First-principles data

compound, space group, system, method, remark, electron band mass [m0]
tetragonal Sr2HfZrO6, "P4/mmm, tetragonal", -, r2SCAN, -, 0.52
rhombohedral Ge3Si3N8, "R3, rhombohedral", -1.6% biaxial strain in the (10-10) plane, PBEsol, -, 0.40
rhombohedral GaB4N5, "R3m, rhombohedral", -, PBEsol, -, 0.48
tetragonal YSc2InN4, "I4/mmm, tetragonal", +6.75% shear strain between [110] and [001], PBEsol, -, 0.30
orthorhombic La3NbO7, "Cmcm, orthorhombic", -1.2% uniaxial strain along [100], PBEsol, doubtful, 1.41
Ti3Si3N8, Pm, -, PBE, doubtful, 1.37
rhombohedral CdHgZn3S5, "R3m, rhombohedral", -1.6% biaxial strain in the (0001) plane, WC, -, 0.12
Sn3ZnO4, R3m, at 2 GPa, rev-vdW-DF2, -, 0.67